First-principles data

crystal	space group	system	method	substitution energy [eV]
HfPtAl	P-62c, No. 190	Pd substitutional on Pt (Pd(Pt)) (9-fold site), 1 of 12 replaced	DFT (PBEsol)	0.73
CoPdGe4	R-3m, No. 166	Ga substitutional on Co (Ga(Co)), 1 of 4 replaced	DFT (PBEsol)	1.40
Nb2GaC	R-3m, No. 166	In substitutional on Ga (In(Ga)), 1 of 7 replaced	r²SCAN+SOC	0.38
Ga2Al2PAs3	Amm2, No. 38	In substitutional on Al (In(Al)) (next to 2 As and 2 P), 1 of 8 replaced	HSE06 hybrid DFT	0.66